Calculated properties

According to r²SCAN+U, NiCo2Mn3(PO4)6 [P1] has an electron density of states mass of 2.9 m_e, an effective density of conduction states at 300 K of 1.2e+20 per cm³, a distance to the next conduction band of its spin of 0.00 eV, a distance to the conduction bottom of the other spin of 0.99 eV, a hole mass of 20 m_e and a hole density of states mass of 11 m_e.
At the r²SCAN+rVV10 level, PdRhTe6 [R-3] shows a states at the Fermi level of 0.53 per eV per atom.
According to r2SCAN, OsGa3 [P42/mnm] has a theoretical least direct gap with spin-orbit coupling of 1.08 eV.
At the r2SCAN level, MgSnO3 [Pnma] shows an energy above hull of 74 meV/atom, a cohesive energy of 4.94 eV/atom, a density of 5.78 g/cm³ and a formation energy with spin-orbit coupling of -2.240 eV/atom.
At the r²SCAN+rVV10 level, C6H20I4N2O2Pb [P21/c] shows an elastic constant (C46) of 1.5 GPa.
At the r2SCAN level, Li4ErY3Se8 [R-3m] shows a mean electron effective mass of 0.51 electron masses.
According to r2SCAN, Nb5N6 [P63/mcm] has a shear modulus of 164 GPa, a Young's modulus of 414 GPa, a Poisson ratio of 0.26, a density of 7.45 g/cm³, a hydrostatic bulk modulus of 288 GPa and a universal anisotropy index of 0.02.
At the r²SCAN+rVV10 shifted to the HSE06 gap level, RbBaNbSe4 [P21/m] shows a refractive index at 589 nm (nearly perpendicular to the ab plane) of 2.48, a refractive index at 589 nm (at 9° from a) of 2.60 and a refractive index at 589 nm (along b) of 2.62.
At the r2SCAN level, YbTi2Al20 [Fd-3m] shows a mean Bader charge (Yb) of 1.26 e, a mean Bader charge (Ti) of 0.71 e and a mean Bader charge (Al) of -0.13 e.
At the r2SCAN level, Ti3PtN [Imma] shows a reflectance (450 nm) of 44 %, a reflectance (550 nm) of 48 %, a reflectance (633 nm) of 51 % and a reflectance (650 nm) of 51 %.
According to r2SCAN, WMnIr6 [P4/mmm] has an electrons per atom (filled shells, W 5d) of 4.8, a band centre from the Fermi level (filled shells, W 5d) of -3.88 eV, an electrons per atom (filled shells, Mn 3d) of 5.5, a band centre from the Fermi level (filled shells, Mn 3d) of -2.92 eV, an electrons per atom (filled shells, Ir 5d) of 7.9 and a band centre from the Fermi level (filled shells, Ir 5d) of -3.59 eV.
According to r²SCAN+rVV10, Cu2VSe4 [P-42m] has a bulk modulus of 27 GPa.